Task: estimate the r2SCAN+rVV10 result for AsNi2Te2 (P63/mmc).
Answer: energy of formation -0.3 eV/atom

Q: What does r2SCAN+rVV10 give for Sb4Sc3Zr (Cmmm)?
A: The energy of formation is -1.0 eV/atom.

Task: estimate the r2SCAN result for PtSbSc2 (Amm2).
Answer: energy of formation -1.1 eV/atom

Q: What does r2SCAN give for CsF6MgZn (Imma)?
A: The energy of formation is -2.9 eV/atom.

Task: estimate the r2SCAN result for CuGaSn (R-3m).
Answer: energy of formation 0.0 eV/atom

Task: estimate the r2SCAN+U result for Mg2NiIrO6 (P21/c).
Answer: energy of formation -1.8 eV/atom

Task: estimate the r2SCAN result for CuIr2Mg (C2/m).
Answer: energy of formation -0.1 eV/atom

Q: What does r2SCAN give for BiHo2Li3Se6 (C2/m)?
A: The energy of formation is -1.6 eV/atom.

Q: What does r2SCAN+rVV10 give for GaI12Sc7 (R-3)?
A: The energy of formation is -1.3 eV/atom.

Task: estimate the r2SCAN result for La4Pd5Pt2 (P2/m).
Answer: energy of formation -1.0 eV/atom

Q: What does r2SCAN give for AlCoHfRh (F-43m)?
A: The energy of formation is -0.8 eV/atom.

Task: estimate the r2SCAN result for CaF8Tl2 (C2/m).
Answer: energy of formation -2.6 eV/atom

Task: estimate the r2SCAN result for HfRhAl (Pnma).
Answer: energy of formation -0.9 eV/atom

Q: What does r2SCAN give for ThCr2Si2-type Co2NpSi2?
A: The energy of formation is -0.6 eV/atom.

Task: estimate the r2SCAN+rVV10 result for Nb3SbTe3 (P63/m).
Answer: energy of formation -0.5 eV/atom

Task: estimate the r2SCAN result for Sr3GaRhO6 (R-3c).
Answer: energy of formation -2.4 eV/atom

Q: What does r2SCAN give for In2O6W (P212121)?
A: The energy of formation is -2.0 eV/atom.

Task: estimate the r2SCAN result for Co2MnNPt (P4/mmm).
Answer: energy of formation -0.3 eV/atom

Task: estimate the r2SCAN result for ZrMn2C2 (P-3m1).
Answer: energy of formation -0.4 eV/atom

Task: estimate the r2SCAN result for Co2Ga4Y3 (C2/m).
Answer: energy of formation -0.6 eV/atom

Q: What does r2SCAN give for PtSiTi (F-43m)?
A: The energy of formation is -1.1 eV/atom.

Task: estimate the r2SCAN result for CsHfO3Rb (C2/c).
Answer: energy of formation -2.7 eV/atom

Q: What does r2SCAN give for ScRhSi3 (Cmmm)?
A: The energy of formation is -0.7 eV/atom.

Q: What does r2SCAN+rVV10 give for C5H11NO2S (P21)?
A: The energy of formation is -0.4 eV/atom.